{"formula": "GaS₄Sc₅(310) surface", "sg": "I4/m, #87", "xc": "r2SCAN", "surface energy per unit area [J/m²]": 0.7}
{"formula": "TmMn6Al6", "sg": "Imm2", "case": "(100) surface", "xc": "r2SCAN", "surface energy per unit area [J/m²]": 1.6}
{"formula": "BeSiAsP", "sg": "Cc", "case": "(20-1) surface", "xc": "r2SCAN", "surface energy per unit area [J/m²]": 1.1}
{"formula": "GdPd(111) surface", "sg": "Cmcm, #63", "xc": "r2SCAN", "surface energy per unit area [J/m²]": 1.0}
{"formula": "1:2 ordered perovskite Ba₃CoNb₂O₉(0001) surface", "xc": "r2SCAN", "remark": "may be polar", "surface energy per unit area [J/m²]": 1.4}
{"formula": "TaNb4C4", "sg": "C2/m", "case": "(001) surface", "xc": "r2SCAN+rVV10", "surface energy per unit area [J/m²]": 2.7}
{"formula": "Cu₂S₂SnTe(101) surface", "sg": "Imm2, #44", "xc": "r2SCAN", "remark": "may be polar", "surface energy per unit area [J/m²]": 0.2}
{"formula": "BaO₅Ti₂(001) surface", "sg": "Cmcm, #63", "xc": "r2SCAN", "remark": "perhaps lowered by a distortion", "surface energy per unit area [J/m²]": 0.4}
{"formula": "Ag₃InZn(010) surface", "sg": "P1̄, #2", "xc": "r2SCAN", "surface energy per unit area [J/m²]": 0.7}
{"formula": "BaMg4Si2", "sg": "Cmmm", "case": "(151) surface", "xc": "r2SCAN", "surface energy per unit area [J/m²]": 0.8}
{"formula": "AlLa₃O(100) surface", "sg": "Pm3̄m, #221", "xc": "r2SCAN", "surface energy per unit area [J/m²]": 0.9}
{"formula": "Cs2Au4Cd5", "sg": "Fmmm", "case": "(130) surface", "xc": "r2SCAN", "surface energy per unit area [J/m²]": 0.4}
{"formula": "Ge₃SiTi₄(012) surface", "sg": "P2₁/m, #11", "xc": "r2SCAN", "surface energy per unit area [J/m²]": 1.5}
{"formula": "Mg₂O₈Te₃(110) surface", "sg": "C2/c, #15", "xc": "r2SCAN", "surface energy per unit area [J/m²]": 0.5}
{"formula": "LuNi₅(202̄1) surface", "sg": "P6/mmm, #191", "xc": "r2SCAN", "surface energy per unit area [J/m²]": 2.2}
{"formula": "GaMn₃V₂(112̄0) surface", "sg": "P3̄m1, #164", "xc": "r2SCAN", "surface energy per unit area [J/m²]": 1.9}